Calculated properties

When MgZr₂Ge₂ [P4/mbm, no. 127] is calculated with r2SCAN, the unscreened plasma energy of free electrons is 1.73 eV, the least unscreened plasma energy over polarisations is 1.64 eV, the lowest plasmon is 17.04 eV, the sunlight absorbed by an opaque piece is 49 %, the daylight through a 10 nm film is 23 % and the width of hyperbolic range is 0.00 eV.

We ran r2SCAN on La₂Ni₂Al [P4/mbm, no. 127] and found that its electrons per atom (filled shells, La 5d) is 2.4, its band centre from the Fermi level (filled shells, La 5d) is -2.19 eV, its electrons per atom (filled shells, La 4f) is 0.2, its band centre from the Fermi level (filled shells, La 4f) is -1.43 eV, its electrons per atom (filled shells, Ni 3d) is 8.9 and its band centre from the Fermi level (filled shells, Ni 3d) is -1.78 eV.

When LaHfCu [P4/nmm, no. 129] is calculated with r2SCAN, the absorption of a small sphere in water (400 to 700 nm) is 17 μm²/μm³ and the absorption of a small sphere in water (700 to 1350 nm) is 4.9 μm²/μm³.

When Cs₄Rb₃AgF₈ [C2/m, no. 12] is calculated with r2SCAN shifted to the HSE06 gap, the onset of direct absorption at 1 per μm is 6.85 eV, the calculated onset above band gap is 1.72 eV, the onset of direct absorption at 10 per μm is 7.33 eV, the direct absorption at 589 nm is 0.00 per μm and the efficiency of an ideal solar cell 0.5 μm thick by direct absorption is 0.0 %.